Simulation summary

According to LAK on r²SCAN geometries, an O atom (bonded to 1 In and 2 Ga; to 2 Ga and 1 Zn without the defect; 3.87 Å from the defect) at interstitial H (charge -1; as a hydroxyl; nearest metals Zn at 2.2 Å, Ga at 2.4 Å, Ga at 2.6 Å, In at 2.7 Å and Ga at 3.1 Å) in am-InGaZnO$_4$ (remark: such values missed their lab check; a learned potential made the glass; the structure isn't a minimum in HSE06; metals trap two of the electrons, and in HSE06 such forms are almost never as stable as charge +1; includes a lasting rearrangement of the glass) has a quadrupole coupling C_Q of ¹⁷O of 3.68 MHz.